* gas-phase reaction MoOCl4 + HF → MoOFCl3 + HCl: r2SCAN-D4//PBE0-D3(BJ) (remark: not checked against measurements; the barrier from the reactants' complex may be much higher) apparent enthalpy barrier of the single step at 298 K, relative to infinitely separated reactants 11.6 kJ/mol
* the gas-phase reaction GeCl2(NMe2)2 → GeCl2(NMe2) + NMe2: r2SCAN-D4//PBE0-D3(BJ) (remark: not checked against measurements) bond dissociation enthalpy (BDE) at 298 K 253.1 kJ/mol
* gas-phase dissociation HfCp2Br2⁻ → HfCpBr2 + Cp⁻: ωB97M-V//ωB97X-D3(BJ) (remark: not checked against measurements) dissociation energy D_0 3.07 eV
* amorphous mixed oxide of indium, gallium and zinc in the atomic proportions 5:1:6, O atom (bonded to 2 In, 1 Ga and 1 Zn; 3.32 Å from the defect) at an O vacancy (charge +2; the missing O was bonded to 4 In; nearest metals In at 1.8 Å, In at 2.2 Å, In at 2.2 Å, In at 2.8 Å and In at 3.6 Å): DFT-r2SCAN (remark: such values missed their lab check; a learned potential made the glass; includes a lasting rearrangement of the glass) ¹⁷O quadrupolar coupling constant C_Q -3.36 MHz, electric field gradient asymmetry parameter 0.39
* the gas-phase reaction NbCl5 → NbCl4 + Cl: a collision-limit estimate on r2SCAN-D4//PBE0-D3(BJ) (remark: not checked against measurements) upper limit of log10 k∞ (k∞ in s⁻¹) at 200 °C -16.0, upper limit of log10 k∞ (k∞ in s⁻¹) at 300 °C -10.2, upper limit of log10 k∞ (k∞ in s⁻¹) at 400 °C -6.1
* bare Mo(110) slab, reaction IMe → C5H7N2* + H* (by C-H scission; IMe = 1,3-dimethylimidazol-2-ylidene), 1.12 nm² cell: rev-vdW-DF2//r2SCAN+rVV10 (remark: r2SCAN+rVV10 missed its lab check on barriers) ΔE‡ (from the adsorbed state) 0.94 eV, ETS relative to the separated reactants -2.45 eV
* Al(CH3)2Cl2(ads) on IrAl(110) with Al/Ir termination: rev-vdW-DF2 (remark: some starts fell apart, so it may be short-lived) length of the longest Al-Cl bond within the adsorbed species 2.39 Å
* amorphous In-Ga-Zn oxide (In:Ga:Zn = 2:1:3), O atom (bonded to 2 In and 2 Zn at 1.94 to 2.32 Å) (the lower in coupling of 2 such), defect-free, quenched sample 2: HSE06 on r2SCAN geometries (remark: such values missed their lab check; a learned potential made the glass) ¹⁷O quadrupolar coupling constant C_Q -2.02 MHz
* copper [Fm-3m, no. 225], kink on the close-packed B-type step (triangular microfacet) on the (111) surface, unreconstructed, from the vicinal (9 11 5) surface with kinks 6.3 Å apart and terraces 7.3 Å wide, for the Cu atom with 7 neighbours within 3.03 Å: DFT-PBEsol outward relaxation perpendicular to the vicinal surface relative to the bulk-terminated position -0.12 Å, mean bond-length relaxation (d − d_bulk)/d_bulk -2.0 %, mean energy of the filled d states (EF set to zero) -2.43 eV
* methylated amorphous SiO2 with 2.8 Si-CH3/nm² and 1.4 OH/nm² (model of SiOCH), bis(cyclopentadienyl)ruthenium adsorbed on a full inhibitor layer of (dimethylamino)trimethylsilane (bound by SiMe3(NMe2) + H* → SiC3H9* + C2H7N; 0.7 per nm²), 1.45 nm² cell: optB88-vdW//r2SCAN+rVV10 (remark: not checked against measurements; one patch of a glass that a learned potential made; the slab may have a lower form) adsorption energy for molecular (undissociated) adsorption, negative if favorable -0.79 eV
* IGZO [P2/m, no. 10], S(O) center, with its cations ordered, on the O site with 3 In + 1 Zn neighbours at a mean 2.12 Å, net spin 0 μB at charge +4 and 1 μB at charge +3: HISS (remark: it has rearranged away from the named sites; one charge is never the lowest (negative U); an unsure charge correction; from an extrapolated curve; such values missed their lab check) Franck–Condon shift dFC in charge state +3, from the geometry of charge state +4 2.26 eV, SHR in charge state +3, from the geometry of charge state +4 95
* C dangling bond (backed by three Si) with added OH near the interface of SiO2 on the polar faces of 4H-SiC, 0.9 Å into the 4H-SiC from interface 2, the C face, (000-1), of 4H-SiC against SiO2: TASK (remark: one site in one model; one charge is only metastable; a lower structure may be missing; the same calculation in HSE06 missed its lab check) +1/0 trap level above the valence band edge of 4H-SiC -0.15 eV
* gas-phase dissociation B(allyl)Cl2 → BCl2 + allyl: B2GP-PLYP-D3(BJ)//ωB97X-D3(BJ) (remark: not checked against measurements) D_0 3.77 eV
* Si DB with Si_2O backbonding near the interface of Hf0.5Zr0.5O2/SiO2/Si(001), 0.6 Å into the Si from interface 1, the upper (001) face of Si against SiO2: DFT-HSE06 (remark: one site in one model; this method missed its lab check) isotropic Si-29 hyperfine coupling constant of the atom with the largest spin density, charge state 0 -463.3 MHz
* N on O's site in amorphous In-Ga-Zn oxide (In:Ga:Zn = 4:1:1), at an O site originally bonded to Zn at 2.02 Å, In at 2.16 Å, In at 2.16 Å, In at 2.39 Å: HISS (remark: a learned potential made the glass; not checked against measurements, and a related check on crystals missed; a single hole may be bound too weakly; one site in one model) defect correlation energy U_eff 0.33 eV
* vapor-phase Ga(OH)3 splitting into neutral Ga(OH)2 and OH fragments: ωB97M-V//ωB97X-D3(BJ) (remark: not checked against measurements) D_0 4.29 eV
* reaction CH* → C* + H* on Si-terminated MnP-type RhSi(011) (axes b < a < c): harmonic transition-state theory on optB88-vdW//rev-vdW-DF2 (remark: the same calculation in rev-vdW-DF2 missed its lab check on barriers) lg(k_fwd/s⁻¹) at 200 °C -0.9, lg(k_fwd/s⁻¹) at 300 °C 1.6, lg(k_fwd/s⁻¹) at 400 °C 3.3, log₁₀(k_−1/s⁻¹), reverse step, per site with θ = 1 for each reacting adsorbate, T = 300 °C 5.9
* cubic boron arsenide, Ta(i) center, charge +1, no free-carrier scattering, 1e20 defects/cm³, 300 K, relaxation-time approximation: PBEsol (partly with r2SCAN force constants) + T-matrix and Boltzmann transport (remark: the same calculation in r2SCAN missed its lab check on dopants that give free carriers; from a small supercell, whose images affect the defect strongly) phonon frequency at 50% thermal conductivity accumulation 1.1 THz, phonon mean free path (MFP) at which cumulative κ reaches 50% of the total 1500 nm
* hydroxylated monoclinic HfO2(-111), with 2.3 terminal OH and 2.3 bridging OH per nm², C atom (bonded to 2 H and 2 C; one of 2 alike) of intact adsorbed butanal, coverage 0.76 per nm²: HSE06 ΔSCF on r2SCAN+rVV10 geometries (remark: its lab check passed, but had no case like this; a bond of the surface opens) C 1s XPS binding energy referred to the vacuum level of the surface before adsorption and calibrated to a single measured peak 289.70 eV
* gas-phase dissociative electron attachment e⁻ + MoCl2(NCMe) → MoCl2⁻ + MeCN, NCMe: acetonitrile: r2SCAN-D4//ωB97X-D3(BJ) (remark: not checked against measurements) reaction threshold energy from thermochemistry at 0 K -0.42 eV
* titanium trialuminide [I4/mmm, no. 139]: DFT-r2SCAN cell parameter a 3.824 Å, c 8.559 Å
* amorphous In-Ga-Zn oxide (In:Ga:Zn = 1:1:4), Zn atom (bonded to 4 O; 3.43 Å from the defect) at an O vacancy (charge 0; the missing O was bonded to 1 Ga and 2 Zn; nearest metals Ga at 1.5 Å, Zn at 1.7 Å, Zn at 1.7 Å, Zn at 3.4 Å and Zn at 3.4 Å): HSE06 on r2SCAN geometries (remark: such values missed their lab check; a learned potential made the glass) ⁶⁷Zn quadrupolar coupling constant C_Q 23.5 MHz
* Ru atom dissolved interstitially in amorphous Nb2O5, charge +4, Fermi level at mid-gap, mean over cells' lowest sites: DD-PBE0 on r2SCAN geometries (remark: not checked against measurements; a learned potential made the glass; the glass settled further in some cells) solution energy relative to an isolated Ru atom -6.38 eV
* Os-rich APB on (2 1 0) with R = 1/2[1 -1 1] in CsCl-type OsAl: DFT-r2SCAN excess volume per area (against the perfect crystal with as many atoms) 0.19 Å, closest Al-Al approach 2.84 Å, nearest-neighbour Al–Os spacing (minimum) 2.54 Å, closest Os-Os approach 2.62 Å